Relaxed structures from a DFT study of an extra S atom in amorphous WN

They can include metastable forms, forms that only their symmetry keeps from distorting, and reference structures, such as a clean host or a free molecule. Many lattices were held, and may come from another functional. Learned potentials proposed many of the starting structures, and made any amorphous part.

A cell of the glass with one added S atom (56 N, 1 S and 56 W atoms), relaxed in r2SCAN:
113
Lattice="10.7631 -0.1921 -0.2054 -0.1986 11.3074 0.1342 -0.212 0.1463 10.7137" pbc="T T T"
W 7.969 0.027 -0.148
N 4.655 8.02 0.134
W 8.543 8.005 0.13
W 0.269 10.467 0.188
W 6.127 6.657 0.389
W 2.625 11.229 0.533
N 9.789 0.276 0.553
N 7.09 9.57 0.634
W 5.112 4.079 0.66
N 7.769 1.868 0.82
N 2.477 6.283 0.79
W 2.993 2.539 0.94
N 8.817 4.313 1.154
N 10.202 8.779 1.221
W 0.484 1.736 1.36
W 0.662 7.177 1.423
W 5.948 1.04 1.524
N 1.575 3.769 1.74
W 3.521 7.705 1.726
N 6.399 5.234 1.774
N 3.361 9.706 1.795
N 3.937 0.889 1.967
W 10.54 4.442 2.05
W 7.324 3.472 2.064
N 1.07 11.149 2.129
W 8.618 0.869 2.433
S 7.482 7.635 2.365
W 2.907 5.078 2.609
W 7.001 10.097 2.556
N 10.161 6.362 2.664
N 10.308 2.437 2.79
W 5.352 6.247 3.119
W 1.686 9.334 3.054
W 4.446 2.55 3.273
W 9.942 8.522 3.277
N 9.014 10.335 3.341
W 2.386 0.796 3.402
N 4.589 8.054 3.476
W 4.412 10.242 3.461
N 7.682 2.241 3.696
N 4.576 4.494 3.679
W 1.421 3.169 3.844
W 8.502 5.907 3.9
W 6.354 0.789 4.411
W 9.354 3.326 4.394
N 0.92 7.944 4.444
N 4.309 0.815 4.505
W 0.493 5.817 4.507
N 6.168 10.051 4.533
W 6.531 3.824 4.643
W 2.934 7.372 4.674
N 2.931 9.392 4.662
N 6.624 5.892 4.755
N 8.702 7.659 4.89
W 9.9 11.012 5.086
N 1.194 11.302 5.075
W 3.281 4.615 5.225
W 7.939 9.408 5.181
N 10.201 1.675 5.477
N 10.214 4.581 5.785
W 1.167 9.404 5.826
N 7.903 3.309 5.947
N 1.787 3.443 5.939
N 2.037 6.049 6.018
N 7.811 0.342 6.093
W 4.479 2.161 6.137
N 5.082 4.137 6.077
W 1.467 1.547 6.224
N 4.409 7.578 6.258
W 9.443 6.412 6.39
W 5.58 6.013 6.548
N -0.055 8.188 7.04
N 7.737 8.945 6.995
W 6.92 1.9 7.066
N 3.032 0.978 7.16
W 0.953 4.941 7.233
W 9.545 0.959 7.257
N 7.54 6.035 7.287
N 2.372 9.543 7.295
W 8.766 3.893 7.596
W 3.896 8.483 7.803
W 9.734 9.554 7.822
N 4.995 10.168 7.831
N 10.21 2.757 7.984
W 7.018 10.507 8.033
N 5.249 2.503 8.171
N 4.399 5.353 8.194
N 10.056 5.426 8.188
W 4.519 0.583 8.477
N 7.971 0.943 8.645
W 7.34 7.795 8.551
W 1.567 10.834 8.591
N 1.836 3.91 8.736
N 2.35 7.432 8.746
W 0.416 7.3 8.835
N -0.135 0.203 8.951
W 6.357 5.299 8.952
W 3.846 3.67 9.136
N 8.349 9.544 9.348
W 0.859 2.192 9.381
N 7.896 3.892 9.372
N 0.503 9.254 9.4
W 3.704 6.444 9.739
N 3.282 10.418 9.699
N 2.966 1.783 9.802
W 6.443 2.642 9.944
W 5.269 9.777 9.959
N 5.648 0.596 10.243
W 9.444 5.043 10.249
N 7.705 6.354 10.173
N 10.061 7.057 10.324
W 1.444 4.82 10.518
N -0.256 3.393 10.615

A cell of the glass after its guest was taken out (56 N and 56 W atoms), relaxed in r2SCAN:
112
Lattice="10.7631 -0.1921 -0.2054 -0.1986 11.3074 0.1342 -0.212 0.1463 10.7137" pbc="T T T"
N 4.581 7.971 0.055
W 7.753 11.134 0.061
W 0.328 10.509 0.211
W 2.901 0.003 0.398
W 8.785 8.161 0.385
N 9.799 0.25 0.634
W 6.366 7.099 0.626
N 6.854 9.249 0.632
N 2.525 6.152 0.77
N 7.708 1.703 0.854
W 3.052 2.686 0.971
W 5.191 4.453 0.954
N 8.814 4.154 1.079
W 0.445 1.813 1.325
W 0.718 6.948 1.251
N 10.573 8.743 1.363
W 5.992 0.799 1.604
N 1.545 3.8 1.664
W 3.563 7.678 1.721
N 3.416 9.742 1.778
N 3.967 1.057 1.878
N 6.817 5.511 1.944
W 7.271 3.369 2.033
W 10.489 4.454 2.039
N 1.182 11.216 2.113
W 7.026 9.79 2.526
W 8.63 0.8 2.558
W 2.936 5.063 2.616
N 9.999 6.352 2.57
W 1.575 9.201 2.72
N 10.227 2.436 2.772
W 5.362 6.292 3.196
W 4.49 2.537 3.307
W 9.66 8.355 3.331
W 2.435 0.804 3.428
N 8.853 10.211 3.365
W 8.111 5.835 3.53
N 4.509 8.014 3.556
W 4.409 10.04 3.55
N 7.652 2.232 3.74
W 1.467 3.156 3.737
N 4.623 4.498 3.708
N 0.828 7.927 4.244
W 9.311 3.377 4.408
W 6.39 0.678 4.454
N 4.324 0.76 4.496
W 0.402 5.86 4.477
N 2.731 9.505 4.51
N 6.211 9.928 4.484
W 2.825 7.399 4.627
W 6.48 3.805 4.703
N 1.222 0.095 4.871
N 6.607 5.94 4.855
N 8.825 7.313 4.908
W 9.731 11.056 5.03
W 7.968 9.16 5.076
W 3.245 4.638 5.206
N 10.106 1.706 5.5
W 1.008 9.442 5.576
N 1.759 3.452 5.828
N 10.218 4.645 5.785
N 2.017 6.072 5.981
N 7.776 0.347 6.136
W 4.537 2.165 6.133
N 7.882 3.409 6.07
W 1.414 1.577 6.188
N 5.014 4.2 6.151
N 4.368 7.555 6.215
W 5.65 6.033 6.639
W 9.565 6.429 6.617
W 6.924 1.923 7.037
N -0.009 8.308 6.984
N 7.771 8.935 7.014
N 3.017 1.032 7.121
N 2.292 9.714 7.076
W 1.047 4.884 7.207
W 9.503 0.95 7.28
N 7.632 6.079 7.427
W 3.745 8.684 7.539
W 8.907 3.935 7.688
N 5.021 10.214 7.792
N 10.314 2.701 7.948
W 9.748 9.583 7.851
W 7.035 10.513 8.07
N 5.264 2.547 8.15
N 4.483 5.464 8.365
W 4.504 0.658 8.48
N 10.486 5.17 8.528
N 2.022 3.817 8.609
N 2.448 7.467 8.555
W 7.358 7.813 8.623
W 1.519 10.903 8.552
N 7.954 0.956 8.72
W 0.398 7.348 8.763
N -0.158 0.245 8.988
W 6.373 5.414 9.103
W 1.003 2.143 9.332
N 7.715 3.843 9.309
W 4.002 3.782 9.42
N 0.509 9.298 9.433
N 8.353 9.494 9.417
N 3.206 10.452 9.626
W 3.607 6.585 9.726
N 3.093 1.844 9.859
W 5.161 9.736 9.854
W 6.334 2.559 9.99
W 9.256 5.078 10.197
N 5.655 0.502 10.274
W 1.318 4.823 10.263
N 7.769 6.54 10.291
N 10.05 7.079 10.273
N -0.213 3.282 10.577

A cell of the glass after its guest was taken out (56 N and 56 W atoms), relaxed in r2SCAN:
112
Lattice="10.7631 -0.1921 -0.2054 -0.1986 11.3074 0.1342 -0.212 0.1463 10.7137" pbc="T T T"
N 4.563 7.933 0.088
W 7.726 11.098 0.05
W 0.319 10.533 0.218
W 2.887 0.05 0.35
W 8.729 8.052 0.459
N 9.776 0.301 0.584
W 6.337 6.998 0.603
N 6.845 9.206 0.669
N 7.665 1.701 0.893
W 5.121 4.356 0.866
W 3 2.728 0.963
N 2.305 6.266 1.031
N 8.811 4.228 1.158
W 0.422 1.868 1.273
N 10.522 8.818 1.42
W 0.493 7.01 1.481
W 5.95 0.796 1.554
N 1.482 3.824 1.732
W 3.419 7.744 1.706
N 3.424 9.811 1.721
N 3.938 1.108 1.824
N 6.673 5.431 1.887
W 7.31 3.43 2.032
N 1.137 11.281 2.057
W 10.452 4.395 2.232
W 8.588 0.751 2.493
W 7.067 9.781 2.561
W 2.863 5.081 2.656
N 9.871 6.326 2.73
N 10.298 2.301 2.812
W 1.618 9.291 2.82
W 5.23 6.304 3.084
W 4.51 2.533 3.264
W 7.827 6.64 3.299
W 2.44 0.811 3.377
W 9.781 8.41 3.391
N 8.944 10.241 3.432
N 4.479 8.06 3.455
W 4.41 10.075 3.485
N 7.694 2.216 3.685
N 4.565 4.482 3.673
W 1.494 3.086 3.776
N 0.889 7.953 4.32
W 6.373 0.679 4.398
N 4.328 0.765 4.442
W 9.388 3.139 4.482
W 0.49 5.907 4.513
N 6.205 9.96 4.488
W 6.521 3.813 4.611
N 2.83 9.47 4.594
N 6.533 5.942 4.682
W 2.869 7.37 4.652
N 8.738 7.346 4.963
N 1.047 11.324 4.954
W 7.929 9.139 5.132
W 3.235 4.594 5.241
W 9.791 10.966 5.157
N 10.202 1.631 5.535
N 9.985 4.736 5.565
W 1.118 9.434 5.713
N 1.681 3.428 5.862
N 7.891 3.342 5.963
N 4.54 7.51 5.989
W 4.524 2.145 6.071
N 5.076 4.158 6.068
N 2.052 6.035 6.061
N 7.805 0.348 6.154
W 1.497 1.488 6.179
W 5.658 5.987 6.589
W 9.557 6.447 6.589
N -0.051 8.266 7.025
N 7.727 8.896 7.039
N 3.073 0.934 7.115
W 6.932 1.923 7.085
W 0.841 4.85 7.123
W 9.537 0.985 7.335
W 4.009 8.67 7.349
N 2.327 9.468 7.276
N 7.581 6.034 7.377
W 8.737 3.921 7.636
N 5.119 10.203 7.783
N 10.303 2.838 7.868
W 9.726 9.564 7.862
W 7.103 10.529 8.097
N 5.25 2.473 8.154
N 4.628 5.322 8.291
N 10.156 5.35 8.314
W 4.539 0.597 8.448
W 7.264 7.803 8.636
W 1.52 10.869 8.553
N 1.997 4.049 8.7
N 7.968 1.003 8.757
W 0.378 7.349 8.814
N -0.152 0.225 8.982
W 6.502 5.284 9.089
N 2.148 6.704 9.182
W 4.016 6.981 9.193
W 1.002 2.292 9.271
W 4.076 3.712 9.332
N 7.987 3.841 9.467
N 0.511 9.281 9.455
N 8.352 9.469 9.453
N 3.228 10.473 9.646
N 3.07 1.9 9.835
W 5.171 9.673 9.85
W 6.519 2.561 9.925
N 7.801 6.504 10.213
N 5.675 0.502 10.251
W 9.475 5.066 10.332
N 10.088 7.134 10.305
W 1.49 4.952 10.408
N -0.136 3.477 10.531

A cell of the glass after its guest was taken out (56 N and 56 W atoms), relaxed in r2SCAN:
112
Lattice="10.7631 -0.1921 -0.2054 -0.1986 11.3074 0.1342 -0.212 0.1463 10.7137" pbc="T T T"
N 4.581 7.981 0.018
W 7.736 11.162 0.055
W 0.342 10.527 0.217
W 2.908 0.019 0.38
W 8.738 8.072 0.453
N 9.786 0.28 0.609
W 6.345 7.064 0.625
N 2.488 6.239 0.657
N 6.867 9.249 0.692
N 7.683 1.739 0.886
W 5.126 4.391 0.89
W 3.009 2.708 0.954
N 8.81 4.213 1.182
W 0.406 1.856 1.332
W 0.715 7.017 1.296
N 10.571 8.791 1.383
W 5.966 0.844 1.581
N 1.518 3.843 1.649
W 3.518 7.724 1.684
N 3.439 9.78 1.76
N 3.939 1.071 1.875
N 6.657 5.444 1.897
W 7.297 3.433 2.073
W 10.526 4.486 2.122
N 1.152 11.278 2.101
W 8.594 0.782 2.53
W 2.853 5.12 2.581
N 9.985 6.413 2.561
W 7.042 9.83 2.566
N 10.293 2.416 2.804
W 1.603 9.281 2.752
W 5.252 6.326 3.138
W 4.511 2.549 3.275
W 7.881 6.566 3.308
W 2.443 0.835 3.418
W 9.764 8.399 3.361
N 8.906 10.223 3.42
N 4.514 8.085 3.519
W 4.416 10.094 3.53
N 4.587 4.508 3.637
N 7.707 2.242 3.717
W 1.494 3.163 3.771
N 0.876 7.991 4.271
W 6.404 0.688 4.429
N 4.341 0.785 4.476
W 9.427 3.252 4.481
W 0.401 5.943 4.463
N 6.216 9.959 4.504
W 2.85 7.44 4.601
N 2.798 9.525 4.58
W 6.53 3.848 4.657
N 6.559 6.006 4.736
N 1.248 0.07 4.873
N 8.885 7.275 4.952
W 7.96 9.088 5.08
W 9.78 11 5.084
W 3.251 4.657 5.175
N 10.165 1.674 5.511
N 10.19 4.739 5.737
W 1.089 9.449 5.679
N 1.74 3.49 5.9
N 2.023 6.11 5.922
N 7.946 3.4 5.971
N 7.778 0.341 6.15
W 4.551 2.172 6.079
N 5.047 4.197 6.085
W 1.471 1.557 6.206
N 4.443 7.535 6.166
W 5.676 5.996 6.612
W 9.529 6.432 6.679
W 6.935 1.931 7.049
N -0.057 8.299 7.024
N 7.786 8.913 7.022
N 3.054 0.963 7.099
W 1.089 4.993 7.202
W 9.506 0.933 7.284
N 2.337 9.435 7.259
N 7.617 6.017 7.438
W 3.945 8.592 7.592
W 8.783 3.853 7.673
N 5.06 10.188 7.772
W 9.743 9.586 7.876
N 10.226 2.698 7.958
N 5.265 2.495 8.14
W 7.068 10.508 8.081
N 4.512 5.425 8.329
W 4.537 0.614 8.427
N 10.268 5.175 8.422
N 1.999 3.786 8.573
W 7.364 7.801 8.635
W 1.554 10.836 8.566
N 7.964 0.953 8.729
N 1.933 6.34 8.697
W 0.263 7.348 8.805
N -0.123 0.225 8.98
W 6.393 5.391 9.108
W 0.968 2.153 9.285
W 4.025 3.727 9.361
N 7.824 3.878 9.436
N 0.524 9.269 9.459
N 8.359 9.494 9.462
N 3.251 10.454 9.647
W 3.659 6.579 9.676
N 3.084 1.84 9.852
W 5.208 9.752 9.878
W 6.392 2.595 9.978
W 1.361 4.825 10.198
N 5.667 0.526 10.254
W 9.345 5.06 10.312
N 7.781 6.504 10.298
N 10.027 7.102 10.313
N -0.217 3.313 10.564

A cell of the glass after its guest was taken out (56 N and 56 W atoms), relaxed in r2SCAN:
112
Lattice="10.7631 -0.1921 -0.2054 -0.1986 11.3074 0.1342 -0.212 0.1463 10.7137" pbc="T T T"
N 4.512 7.877 0.006
W 7.719 11.076 0.069
W 0.322 10.54 0.23
W 2.893 0.037 0.375
W 8.705 8.062 0.482
N 9.767 0.291 0.616
W 6.302 6.991 0.6
N 6.804 9.19 0.672
N 2.387 6.213 0.846
N 7.643 1.688 0.926
W 5.112 4.372 0.927
W 2.968 2.728 0.977
N 8.797 4.206 1.186
W 0.38 1.872 1.331
W 0.605 6.981 1.339
N 10.543 8.801 1.406
W 5.938 0.767 1.578
W 3.394 7.733 1.681
N 3.462 9.814 1.718
N 3.927 1.12 1.848
N 1.478 3.819 1.757
N 6.682 5.436 1.9
W 7.294 3.422 2.066
N 1.157 11.302 2.101
W 10.478 4.452 2.186
W 8.578 0.77 2.547
W 2.861 5.108 2.602
N 9.926 6.402 2.603
W 7.048 9.785 2.552
W 1.599 9.288 2.706
N 10.284 2.368 2.833
W 5.271 6.342 3.106
W 4.525 2.537 3.274
W 7.868 6.577 3.343
W 2.448 0.831 3.441
N 4.491 8.086 3.433
W 9.737 8.407 3.377
N 8.906 10.232 3.439
W 4.427 10.09 3.502
N 4.594 4.505 3.608
N 7.71 2.239 3.72
W 1.504 3.131 3.796
N 0.853 8.017 4.264
W 6.405 0.676 4.424
N 4.343 0.773 4.469
W 9.443 3.223 4.513
W 0.391 5.963 4.498
N 2.777 9.548 4.529
N 6.21 9.941 4.498
W 2.841 7.445 4.552
W 6.538 3.819 4.651
N 6.539 5.945 4.728
N 1.217 0.073 4.874
N 8.847 7.29 4.988
W 7.945 9.101 5.11
W 9.761 10.997 5.129
W 3.265 4.665 5.184
N 10.181 1.662 5.564
W 1.082 9.461 5.682
N 10.218 4.71 5.785
N 1.782 3.498 5.929
N 2.038 6.133 5.916
N 7.949 3.39 5.973
N 4.506 7.507 5.961
W 4.537 2.157 6.062
N 5.056 4.178 6.057
N 7.776 0.349 6.177
W 1.477 1.558 6.218
W 5.656 6.001 6.612
W 9.567 6.436 6.689
N -0.044 8.309 7.034
N 7.744 8.896 7.043
N 3.059 0.964 7.119
W 6.935 1.953 7.075
W 1.137 5.014 7.216
N 2.317 9.498 7.234
W 9.495 0.953 7.335
W 3.982 8.668 7.322
N 7.618 6.021 7.419
W 8.799 3.876 7.669
N 5.1 10.199 7.776
W 9.72 9.579 7.881
N 10.249 2.723 7.973
N 5.252 2.477 8.145
W 7.081 10.521 8.102
N 4.62 5.302 8.312
W 4.534 0.605 8.437
N 10.321 5.213 8.43
N 2.05 3.849 8.617
W 7.265 7.791 8.638
W 1.52 10.868 8.558
N 7.945 0.99 8.769
N 2.054 6.443 8.767
W 0.309 7.379 8.825
N -0.155 0.229 8.998
W 6.476 5.29 9.113
W 3.94 6.945 9.133
W 0.982 2.208 9.298
W 4.084 3.69 9.396
N 7.932 3.824 9.472
N 0.506 9.289 9.472
N 8.329 9.457 9.468
N 3.218 10.469 9.637
W 5.144 9.663 9.836
N 3.08 1.869 9.878
W 6.473 2.533 9.958
W 1.43 4.945 10.215
N 5.666 0.473 10.264
W 9.411 5.038 10.337
N 7.769 6.501 10.25
N 10.004 7.121 10.302
N -0.172 3.397 10.57

A cell of the glass with one added S atom (56 N, 1 S and 56 W atoms), relaxed in r2SCAN:
113
Lattice="10.7631 -0.1921 -0.2054 -0.1986 11.3074 0.1342 -0.212 0.1463 10.7137" pbc="T T T"
W 7.902 -0.069 -0.061
N 4.582 7.996 0.05
W 0.311 10.544 0.198
W 2.894 0.041 0.394
W 8.727 8.043 0.407
N 9.762 0.289 0.633
W 6.321 7.018 0.622
N 6.907 9.246 0.636
N 2.516 6.164 0.739
W 2.992 2.69 0.946
W 5.156 4.403 0.865
N 7.635 1.726 0.978
N 8.816 4.176 1.16
W 0.726 6.999 1.227
W 0.42 1.839 1.333
N 10.568 8.789 1.309
W 5.947 0.736 1.642
N 1.497 3.828 1.647
W 3.499 7.721 1.68
N 3.52 9.818 1.744
N 3.936 1.104 1.889
N 6.665 5.432 1.885
W 7.295 3.415 2.111
W 10.498 4.475 2.108
N 1.173 11.258 2.067
N 10.014 6.418 2.436
W 7.064 9.798 2.514
W 8.624 0.753 2.611
W 2.889 5.081 2.568
W 1.623 9.235 2.594
N 10.272 2.405 2.803
W 5.276 6.325 3.148
W 4.498 2.584 3.279
W 7.91 6.505 3.285
W 9.762 8.355 3.265
W 2.433 0.824 3.42
N 8.907 10.16 3.392
N 4.47 8.039 3.526
W 4.448 10.058 3.602
W 1.49 3.144 3.725
N 4.568 4.533 3.68
N 7.643 2.186 3.758
N 0.844 8.086 4.247
W 9.337 3.283 4.428
N 2.715 9.578 4.432
N 6.277 9.8 4.413
N 4.298 0.908 4.484
W 0.26 6.043 4.474
W 6.393 0.583 4.555
W 2.774 7.438 4.606
W 6.503 3.876 4.655
N 6.587 6.037 4.741
N 9.064 7.124 4.882
N 0.943 11.347 4.948
W 7.991 8.934 4.998
W 9.702 11.011 5.062
W 3.213 4.659 5.202
N 10.098 1.673 5.492
N 10.124 4.664 5.705
N 1.69 3.478 5.8
W 1.153 9.483 5.778
N 1.929 6.095 5.915
N 7.888 3.39 5.977
W 1.4 1.567 6.115
W 4.548 2.25 6.111
N 5.015 4.218 6.102
N 7.792 0.355 6.219
N 4.319 7.424 6.171
W 5.709 5.971 6.6
W 9.644 6.411 6.705
S 4.977 10.533 6.751
N 0.007 8.305 7.016
N 7.872 8.905 6.953
N 2.949 1.129 7.12
W 6.947 1.968 7.135
W 0.977 4.884 7.141
N 2.381 9.639 7.197
W 9.487 0.945 7.289
N 7.685 5.957 7.412
W 3.929 8.469 7.603
W 8.735 3.885 7.673
N 10.244 2.755 7.904
W 9.756 9.565 7.872
W 7.018 10.495 8.036
N 5.284 2.599 8.181
N 4.518 5.447 8.327
W 4.483 0.718 8.398
N 10.452 5.2 8.496
N 2.424 7.454 8.531
W 7.382 7.734 8.539
W 1.504 10.911 8.536
N 1.972 3.865 8.582
N 7.924 0.94 8.737
N 5.741 8.897 8.692
W 0.428 7.356 8.811
N -0.18 0.248 8.986
W 6.392 5.366 9.083
W 0.948 2.197 9.277
W 3.958 3.776 9.344
N 7.808 3.835 9.44
N 8.358 9.427 9.439
N 0.517 9.308 9.452
N 3.209 10.507 9.573
W 3.64 6.591 9.685
N 3.081 1.861 9.845
W 6.346 2.645 10.082
W 5.08 10.005 10.144
W 1.297 4.863 10.248
N 5.626 0.703 10.281
W 9.32 5.045 10.267
N 7.764 6.481 10.252
N 10.023 7.074 10.273
N -0.226 3.311 10.554

A cell of the glass with one added S atom (56 N, 1 S and 56 W atoms), relaxed in r2SCAN:
113
Lattice="10.777 0.154 -0.0332 0.161 11.4438 -0.1716 -0.0337 -0.1687 10.7485" pbc="T T T"
N 3.752 0.361 0.007
W 5.683 0.57 0.062
S 4.459 9.023 0.053
N 3.065 3.005 0.384
W 6.193 4.507 0.408
N 0.719 1.118 0.544
W 0.544 5.949 0.546
W 2.311 11.138 0.456
N 5.763 2.503 0.586
N 7.942 0.876 0.661
N 9.74 7.659 0.69
W 4.726 6.868 0.909
N 9.277 2.966 1.028
W 7.787 10.338 0.955
N 9.887 10.318 1.396
N 0.954 4.195 1.516
W 7.97 6.999 1.491
N 2.119 9.237 1.463
W 9.754 0.907 1.573
N 5.91 10.987 1.652
W 4.254 3.436 1.877
W 1.79 2.331 1.993
W 7.363 2.417 1.952
N 6.157 5.878 1.967
W 0.276 8.42 1.964
N 3.599 5.449 2.096
N 9.198 5.5 2.188
W 5.594 9.048 2.233
N 7.6 8.739 2.311
N 2.391 0.349 2.426
W 2.704 7.416 2.401
N 0.816 6.564 2.585
W 10.274 3.783 2.762
N 0.083 1.655 3.116
N 5.411 2.275 3.169
W 1.958 4.758 3.263
W 7.504 5.18 3.294
W 2.288 10.15 3.338
W 6.537 0.374 3.518
W 9.358 10.491 3.498
N 8.222 3.31 3.591
N 4.403 10.109 3.595
W 4.827 6.12 3.664
N 0.483 9.458 3.725
W 10.186 6.077 4.004
N 5.919 7.902 4.209
W 8.04 8.11 4.227
W 9.133 1.516 4.311
N 7.559 10.136 4.308
W 3.935 3.462 4.597
N 5.761 4.529 4.624
W 3.954 8.429 4.592
W 1.378 2.041 4.749
N 8.227 6.04 4.814
W 6.651 2.618 4.874
N 1.949 11.373 4.907
N 1.142 5.611 4.957
W 10.481 8.593 5.244
W 3.973 0.053 5.264
N 5.823 0.885 5.426
N 3.22 1.906 5.583
N 10.429 1.892 5.885
W 0.116 4.042 5.936
N 4.621 6.488 5.858
N 2.496 7.942 5.887
W 7.723 11.386 5.897
W 2.7 5.731 6.102
W 10.323 11.228 6.114
W 6.307 7.766 6.301
W 2.296 9.917 6.31
W 8.992 6.247 6.616
W 5.26 4.616 6.686
N 6.734 3.101 6.775
N 9.195 4.229 6.847
N 6.733 9.738 6.836
W 8.726 2.312 7.041
N 6.904 5.902 6.977
N 10.362 7.669 7.102
W 8.685 9.107 7.133
W 2.533 2.974 7.234
W 5.008 10.645 7.244
N 1.468 4.613 7.395
W 3.793 7.654 7.532
N 1.107 10.999 7.483
N 7.415 0.97 7.852
N 3.569 9.683 7.902
N 4.37 3.16 8.064
N 4.1 5.677 8.104
W 0.49 9.093 8.072
N 5.703 7.802 8.327
N 1.69 1.764 8.531
W 6.247 2.446 8.526
W 0.689 6.125 8.505
N 1.972 7.704 8.465
N 5.012 0.747 8.729
N 9.716 1.936 8.908
W 6.127 5.917 8.894
N 8.419 8.358 8.98
W 0.32 0.332 9.326
W 8.348 0.27 9.516
W 3.401 1.842 9.459
N 7.221 3.897 9.502
W 3.814 4.412 9.737
W 9.125 6.637 9.669
N 10.295 4.822 9.771
N 6.887 10.406 9.773
N 1.025 9.847 9.946
W 9.048 3.399 9.966
N 2.129 5.655 10.109
W 6.65 8.325 10.09
W 9.868 9.23 10.214
N 7.301 6.199 10.455
W 1.966 7.838 10.534

A cell of the glass after its guest was taken out (56 N and 56 W atoms), relaxed in r2SCAN:
112
Lattice="10.777 0.154 -0.0332 0.161 11.4438 -0.1716 -0.0337 -0.1687 10.7485" pbc="T T T"
N 3.723 0.247 -0.014
W 5.658 0.537 0.085
N 3.042 2.982 0.385
W 6.118 4.532 0.383
N 0.689 1.159 0.516
W 2.267 11.15 0.464
N 5.735 2.504 0.566
W 0.567 5.966 0.559
N 7.895 0.881 0.662
N 9.776 7.687 0.707
W 4.874 7.13 0.885
N 9.25 2.984 1.012
W 7.774 10.335 0.973
N 2.258 9.239 1.369
N 9.896 10.338 1.396
N 0.955 4.213 1.523
W 7.987 7.002 1.49
W 9.721 0.925 1.551
N 5.831 10.921 1.644
W 4.232 3.444 1.878
N 6.126 5.896 1.93
W 1.741 2.342 1.956
W 7.311 2.41 1.954
W 0.344 8.457 1.972
N 3.583 5.452 2.101
N 9.209 5.514 2.192
W 2.775 7.437 2.329
N 7.691 8.743 2.33
W 5.678 9.035 2.313
N 2.354 0.364 2.447
N 0.851 6.59 2.583
W 10.271 3.799 2.777
N 0.058 1.658 3.103
N 5.4 2.282 3.155
W 1.97 4.772 3.276
W 7.503 5.194 3.272
W 2.293 10.114 3.288
W 6.508 0.382 3.507
W 9.331 10.491 3.477
N 8.212 3.316 3.569
W 4.838 6.104 3.641
N 4.382 10.059 3.642
N 0.478 9.512 3.724
W 10.208 6.091 4.009
N 5.917 7.887 4.202
W 9.123 1.513 4.291
W 8.049 8.102 4.261
N 7.535 10.129 4.311
W 3.942 3.498 4.638
N 5.79 4.537 4.626
W 3.937 8.361 4.612
W 1.389 2.008 4.728
N 8.235 6.028 4.803
W 6.648 2.623 4.864
N 2.021 11.342 4.923
N 1.162 5.64 4.979
W 10.46 8.62 5.232
W 3.992 0.014 5.282
N 5.802 0.899 5.421
N 3.242 1.893 5.518
N 10.428 1.893 5.851
W 0.129 4.048 5.931
N 4.63 6.497 5.88
W 7.695 11.388 5.87
N 2.558 7.931 5.99
W 2.714 5.757 6.141
W 10.297 11.226 6.101
W 6.3 7.749 6.317
W 2.301 9.891 6.334
W 8.995 6.247 6.603
W 5.271 4.599 6.676
N 6.747 3.1 6.78
N 9.204 4.222 6.829
N 6.736 9.751 6.847
W 8.734 2.307 7.039
N 6.916 5.905 6.977
N 10.347 7.679 7.084
W 2.564 2.926 7.215
W 8.675 9.11 7.159
W 5.002 10.632 7.279
N 1.515 4.551 7.393
N 1.071 10.988 7.462
W 3.777 7.653 7.706
N 7.416 0.96 7.843
N 3.542 9.703 7.948
N 4.383 3.153 8.081
N 4.117 5.653 8.134
W 0.464 9.095 8.075
N 5.733 7.856 8.313
W 0.67 6.064 8.42
N 1.699 1.717 8.506
W 6.27 2.438 8.533
N 1.909 7.691 8.476
N 5.024 0.748 8.756
N 9.699 1.934 8.91
W 6.137 5.941 8.899
N 8.43 8.349 9.002
W 0.298 0.325 9.316
W 8.312 0.272 9.527
W 3.398 1.815 9.456
N 7.207 3.909 9.525
W 3.79 4.383 9.737
N 10.315 4.832 9.747
W 9.17 6.643 9.696
N 6.842 10.355 9.792
N 1.008 9.854 9.941
W 9.045 3.41 9.957
N 2.098 5.639 10.059
W 6.595 8.317 10.107
W 9.85 9.262 10.222
N 7.311 6.237 10.443
W 1.996 7.799 10.499
